Simulation summary

Calculations on an Al atom (bonded to 4 O at 1.72 to 2.08 Å; 1.8 Å from the defect's centre; 1.6 Å into the amorphous Al2O3 from the interface) at an O vacancy (charge 0; 2.0 Å into the amorphous Al2O3 from the interface) in a stack of amorphous ZrO2 on amorphous Al2O3 with PBEsol ΔSCF on HSE06 geometries (remark: atoms' shifts narrowly missed their lab check; one small model of the interface; the frozen core made Al's shifts 12% off in test molecules) yield a ΔBE(Al 2p) vs. the interior mean of defect-free amorphous Al₂O₃ of -1.10 eV, an initial-state Al 2p CLS vs. the mean line of the defect-free a-Al₂O₃ interior of -0.47 eV and a final-state relaxation component of the aluminum 2p photoemission shift from the average line inside the amorphous Al₂O₃ before the defect is introduced of -0.63 eV. With r2SCAN, we obtain for a Ga atom (with a share of the trapped electrons; neighbours O at 1.86, 1.93 and 2.12 Å; nearest metal In at 2.74 Å; 1.73 Å from the defect) at an O vacancy holding one H (charge -1; as H on metal; the missing O was bonded to 1 In and 2 Ga; nearest metals Ga at 1.7 Å, Ga at 1.9 Å, In at 2.2 Å, In at 3.2 Å and Ga at 3.5 Å) in amorphous InGaO_x (In/Ga = 1/2) (remark: such values missed their lab check; a learned potential made the glass; the structure isn't a minimum in HSE06; metals trap two of the electrons, and in HSE06 such forms are almost never as stable as charge +1) a quadrupole interaction constant C_Q of the ⁷¹Ga nucleus of -35.2 MHz and an electric field gradient asymmetry parameter of 0.58. With ωB97M-V/SMD//B3LYP-D4 with 12 explicit outer waters, we obtain for [TaO(C₆H₈N₃O₂)(OH)₂] in water (octahedral, singlet, ligand bound by 1 amine N, 1 carboxyl O and 1 ring N, protonated at ring N; ligand, in any protonation state: L-histidinate) a combined IAO charge of all outer-sphere H2O molecules of -0.12 e. Calculations on the second intermediate in the aqueous cleavage of the Zr-O bond of Zr(OH)3-OZr(OH)3 (a cluster model of ZrO2) by two HF (3 further explicit waters, etchant at 1 mol/L, its parts already together, a path on which the metal first binds the new group; at this point: with the bond whole and a new group other than water on the metal) with ωB97M-V/SMD//B3LYP-D4 yield a Wiberg bond order of the new Zr–F bond of 0.61. Calculations on CH₃/Al₃Ti(110) (Al termination, N(CH₃)₂ precoverage 3.6 nm⁻²) (1.4 nm² cell) with rev-vdW-DF2 (remark: this method missed its lab check on clean surfaces) yield a ΔE_ads (negative for stable adsorption) of -2.01 eV and a change in E_ads with respect to the pristine surface (positive = less strongly bound) of -0.07 eV. Calculations on Au_Zr in a-Ru₅₀Zr₅₀ (mean over sites) with PBEsol on r2SCAN geometries (remark: not checked against measurements; a learned potential made the glass; only 1 site gave a value) yield an energy of substitution with Au and Zr chemical potentials taken from the bulk elements of 1.08 eV. With rev-vdW-DF2, we obtain for solid Sr(C11H14F6NO3)2 (C11H14F6NO3 has SMILES CCOCCOCCN=C(C=C([O-])C(F)(F)F)C(F)(F)F) (molecular crystal, space group P21, 4 formula units per primitive cell, hypothetical packing copied from the Ba analogue) (remark: this method missed its lab check on differences between like compounds; this functional's sublimation energies depend on the pseudopotentials) a sublimation energy excluding zero-point and thermal contributions of 166.1 kJ mol⁻¹, an enthalpy of sublimation at 298 K, estimated as the static sublimation energy minus 2RT of 161.1 kJ mol⁻¹, a negative of the intermolecular lattice energy of 198.1 kJ mol⁻¹ and a molecular relaxation energy (gas-phase minimum minus isolated molecule at its crystal geometry) of -32.0 kJ mol⁻¹. With optB88-vdW//rev-vdW-DF2, we obtain for the surface reaction CH₃C(CH₂)CH₂* → CH₃C(CH)CH₂* + H* over θ-CuAl₂(101) (Al/Cu termination) (remark: the same calculation in rev-vdW-DF2 missed its lab check; the surface itself rearranges) a forward barrier Ea,fwd, referenced to the adsorbed reactant of 1.25 eV. Calculations on monolayer SnS₂ supported by a polar CuGaP₂Se₆ monolayer (√3×√3 on 1×1 cells, rotated by 30°, the polar layer strained to fit, as the polar layer's dipole switches from away from SnS2 to toward it) with HSE06-D3(BJ) on r2SCAN+rVV10 geometries (remark: not checked against measurements) yield a change in electrostatic potential difference (top vacuum minus bottom vacuum) of 0.655 V. With HSE06//r2SCAN+rVV10, we obtain for the reaction H(surface) + 1/2 Br2(g) → Br(surface) + 1/2 H2(g) on diamond(100)-(2×1), with one H on each dimer atom, after replacing 11.9 H per nm² by Br (1.01 nm² cell) (remark: r2SCAN+rVV10 missed its lab check on metals; a rebuilt layer, which a real surface needn't reach) a mean differential reaction energy over the range from zero to this coverage of 1.65 eV. Calculations on the reaction Rh(acac)(cod)* → Rh(cyclo[CCH2CH2CHCHCH2CH2CH])(acac)* + H* on Rh(211) precovered with 7.3 CO per nm² (1.78 nm² cell, acac: acetylacetonate, cod: 1,5-cyclooctadiene) with harmonic transition-state theory on RPBE//rev-vdW-DF2 (remark: may be too fast, as any rise to the separated fragments isn't counted) yield a log₁₀ of the reaction probability per gas-surface collision at 300 °C, without blocking by the layer of -35.3. With HSE06, we obtain for Au on Si's site next to B on Si's site in diamond cubic Si (Fd-3m) (in its lowest form at each charge) (remark: the spin is unsure) a lowest eigenvalue of the elastic dipole tensor in charge state 0 (positive for lattice expansion) of -15.1 eV, a median of the three elastic dipole tensor eigenvalues for the defect with charge 0 (positive when the crystal tends to expand) of -14.3 eV and a P1 in the 0 charge state (elastic dipole principal values ordered P1 ≥ P2 ≥ P3, positive for dilatation of the crystal) of 0.6 eV. Calculations on interstitial Cl in rhombohedral LaAlO3 (R-3c) with HSE06 (remark: the guest may have taken a host atom's site) yield a r_min(Cl–Al), charge state q = +2 of 2.22 Å, a r_min(Cl–Al), charge state q = +1 of 2.22 Å and a r_min(Cl–Al), charge state q = -1 of 2.21 Å. Calculations on the reaction Sn-O-H* + TiCl4 → Sn-O-TiCl3* + HCl (next cycle's ligand exchange; following O-H* + SnCl4 → O-SnCl3* + HCl and then O-SnCl3* + H2O → O-SnCl2(OH)* + HCl and then O-SnCl2(OH)* + H2O → O-SnCl(OH)2* + HCl and then O-SnCl(OH)2* + H2O → O-Sn(OH)3* + HCl; the grafted Sn is bonded to one O and one OH of the surface) on α-cristobalite SiO₂(101) with a single-silanol surface concentration of 4.9 × 10¹⁴ cm⁻² (1.63 nm² cell) with r2SCAN+rVV10 (remark: the starting surface has a lower form) yield a vacuum-referenced highest occupied level of the unreacted slab of -7.86 eV, a lowest unoccupied eigenvalue of the slab prior to the step (E_vac = 0) of -2.91 eV and a μz(TS) − μz(initial surface) per cell with z pointing out of the surface of -0.32 e Å. Calculations on a knocked-on carbon atom in SiC (P6₃mc, #186) (4H polytype, on one of the polytype's inequivalent sites, bonded to 4 Si, 192-atom cell at 0 K, kicked along [0.45 0.55 -1 0.12], 26° from pointing at a bonded neighbour, on a line that passes 0.8 Å from the C atom 3.0 Å ahead) with r2SCAN molecular dynamics (remark: not checked against measurements) yield a threshold displacement energy for any permanent damage of 49.1 eV. Calculations on a silicon interstitial (Siᵢ) in ordered Mg₀.₂₅Zn₀.₇₅Se (P4̄3m, #215) (an ordered alloy) with G0W0 from r2SCAN + r2SCAN relaxation energies (remark: a lower state may be missing; the guest may have taken a host atom's site; an unsure finite-size correction; the host's gap may be too narrow; not converged with the cell's size; not checked against measurements) yield a transition level ε(+4/+2) measured from the VBM of 0.88 eV. With r2SCAN, we obtain for the 60 In atoms in amorphous In-Ga-Zn-O (In:Ga:Zn = 10:1:1) (defect-free, quenched sample 7) (remark: not checked against measurements; a learned potential made the glass) an initial-state σ(ΔEB) of In 1s across atoms of 0.32 eV, a lowest In 1s binding energy relative to the mean over In atoms (initial state) of -0.95 eV and a most positive initial-state In 1s chemical shift from the average binding energy of these indium atoms of 0.82 eV. With PBEsol, we obtain for the band of the antisymmetric Mo-F stretch of F bonded to Mo (mixed with the Mo-O stretch of OH bonded to Hf and Mo; one mode per cell) at the reacting site after the step O-MoF5* + H2O → O-MoF4(OH)* + HF (earlier: MoF6 binds at O-H and loses F as HF) on hydroxylated monoclinic HfO₂(1̄11) with terminal and bridging OH densities of 2.3 and 2.3 nm⁻² respectively (1.3 nm² cell) (remark: such values missed their lab check in r2SCAN+rVV10; other bonds also changed, which the equation doesn't show; the product may have lower forms) a harmonic normal-mode frequency of 619 1/cm. Calculations on a magnesium–silicon defect pair (Mg_Ga–Si_Ga) in alpha-GaN (charge 0, C1 symmetry, local vibrational mode: the 3rd highest of 9, mainly a stretch of N-Si) with HSE06 at r2SCAN's lattice (remark: may lie within the host's longitudinal optical band) yield a mode frequency (harmonic) of 774 1/cm. With HSE06 on r2SCAN geometries, we obtain for heavily C-doped InN (P6₃mc) at a doping level of 8.9×10²⁰ cm⁻³ (2.78% of In replaced) (periodic array of neutral dopants, at the undoped r2SCAN lattice, site symmetry m, no spin-orbit coupling) (remark: not checked against measurements) a doping-induced energy shift of the bottom level of the split CB edge manifold of -0.430 eV, a spectral weight of the lowest level of the split conduction band edge of 13 %, a shift with doping of the next-to-lowest level of the split conduction band minimum (CBM) of -0.103 eV and an unfolded spectral weight of the second-lowest component of the split conduction band minimum of 80 %. Calculations on the H₃O⁺-assisted aqueous reaction of HF with the low-k SiOCH model cluster Si(OH)₂F-CH₃ that breaks the Si–C bond (3 further explicit waters, etchant at 1 mol/L, its parts already together, associative path) with r2SCAN-D4/SMD//B3LYP-D4 (remark: this method missed its lab check; the change with temperature is unreliable) yield a log10 of the pseudo-first-order Eyring rate constant per bond in s⁻¹ at 80 °C and 1 mol/L preassociated etchant of -8.9. With rev-vdW-DF2//r2SCAN+rVV10, we obtain for H₂Se adsorbate on a bare m-ZrO₂(1̄11) slab (coverage 0.75 per nm², intact) (remark: not checked against measurements; at best metastable, as a reacted form is lower in r2SCAN+rVV10) a binding energy to the surface (negative if bound) of -0.57 eV. Calculations on the etch step (*O)SiF3 + HF(g) + HF(g) → *OH + HF(g) + SiF4(g) (HF breaking the last Si-O back bond, with a second HF as the proton's relay; once the site has reacted with 2 HF; the site also has a dative bond to *NH2) on amorphous Si₂N₂O surface with 1.7 NH₂/nm², 3.4 OH/nm² and 3.4 NH/nm² (at the Si that starts bonded to F at 1.64, F at 1.64, F at 1.67, N at 1.75 and O at 1.77 Å, whose 1.77 Å bond breaks, 1.18 nm² cell) with HSE06-D3(BJ)//r2SCAN+rVV10 (remark: one patch of a glass that a learned potential made; one site of one small amorphous model; the reference surface relaxed to a lower form; the surface is metastable, as it has a lower form) yield a calculated thin-slab energy gap before the reaction step, taking surface states into account of 5.27 eV, a vacuum-aligned HOMO level of the starting slab of -6.76 eV and a vacuum-referenced lowest unoccupied eigenvalue of the slab prior to the step of -1.49 eV. With HSE06 on r2SCAN geometries, we obtain for an O atom (bonded to 1 In and 2 Ga; 3.17 Å from the defect) at an O vacancy holding two H (charge +2; as one H on metal and a hydroxyl; the missing O was bonded to 1 In, 1 Ga and 1 Zn; nearest metals Zn at 1.9 Å, Ga at 2.1 Å, In at 2.9 Å, Ga at 3.3 Å and Ga at 3.3 Å) in amorphous In-Ga-Zn-O (In:Ga:Zn = 1:2:1) (remark: such values missed their lab check; a learned potential made the glass) a ¹⁷O C_Q of 6.95 MHz. Calculations on a single Ar atom inserted into amorphous Ru₅₀Ta₅₀ (in one cell, at the most stable site, with nearby atoms Ru 2.44, Ru 2.67, Ta 2.67, Ru 2.75, Ta 2.75, Ta 2.77 Å away, without zero-point energy) with RPBE on rescaled r2SCAN geometries (remark: not checked against measurements; a site's energy may be too low, if the glass itself settled; a most stable site has a host atom moved to another place, and a lower one may have been missed; a learned potential made the glass) yield a solution energy at the most stable site per atom, from Ar gas of 6.41 eV. With r2SCAN, we obtain for Cl_O point defect in a-HfO₂ sandwiched by Ru(0001) contacts (8.6 Å from the electrode's outer plane at interface 1, in the amorphous HfO2, at a site bonded to 3 Hf, 10.5×10¹³ per cm²) (remark: one site in one model; includes a wider rearrangement of the stack; not checked against measurements) an E_f at the electrode's EF (Cl₂ and O₂ molecule references) of 1.72 eV. With r2SCAN+rVV10, we obtain for CO2 adsorbed on fluorinated bixbyite Y2O3(111), with 3.1 bridging F per nm² (coverage 0.52 per nm², intact) a d_min(C_ads-Y_surf) of 2.82 Å, a d_min(O_ads-Y_surf) of 2.41 Å, a d_min(C_ads-O_surf) of 1.39 Å and a largest-magnitude change in C-O bond length on adsorption (signed) of 0.101 Å. With r2SCAN, we obtain for a nitrogen interstitial (Nᵢ) in ordered Hf₀.₅Zr₀.₅O₂ (Pc, #7) (net spin 1 μB at charge 0 and 0 μB at charge -1) (remark: the host also self-traps holes; such energies were too low in their lab check) a vertical emission energy for radiative hole capture at charge state -1 of 0.34 eV and a vertical photoionization energy for hole emission from charge state 0 of 3.45 eV. With HSE06 ΔSCF, we obtain for an O atom (bonded to 3 Hf at 2.09 to 2.34 Å and 1 In at 2.38 Å; 2.5 Å from the defect's centre; 0.5 Å into the amorphous HfO2 from the interface) at an O vacancy (charge +2; 2.0 Å into the amorphous HfO2 from the interface) in a stack of amorphous HfO2 on amorphous InGa3Zn2O8 (remark: atoms' shifts narrowly missed their lab check; one small model of the interface) an O 1s core-level shift relative to the same atom in the defect-free structure of 0.76 eV. Calculations on Ir(EtCp) adsorbed on Ir(100) with rev-vdW-DF2 (remark: this method missed its lab check) yield a formation energy with Ir(s), CH₄(g) and H₂(g) as reference states of 4.77 eV. With r2SCAN with a full core hole, we obtain for the mean spectrum of 64 random O atoms in a-InGaZnO₄ (low density, 4.75 g/cc) (defect-free, 1 eV broadening, energy scale calibrated to ZnO's measured peak) (remark: such values missed their lab check; a learned potential made the glass) an onset energy of the oxygen K-edge NEXAFS spectrum at the 0.25 Mb level of 531.75 eV, an absorption-weighted mean photon energy ⟨E⟩ at the O K edge from 528 to 548 eV of 538.53 eV and an E_peak of the O K-edge absorption (single peak) of 534.8 eV. With RPBE on r2SCAN geometries, we obtain for Ge_Ta in a-Ni₅₀Ta₅₀ (mean over sites) (remark: not checked against measurements; a learned potential made the glass; only 2 sites gave a value; sites were chosen for an easy hop of the host's atom) a binding energy to a neighboring Ta vacancy (positive = attractive) of 0.05 eV and a hopping barrier to a neighbouring vacant Ta site of 0.34 eV.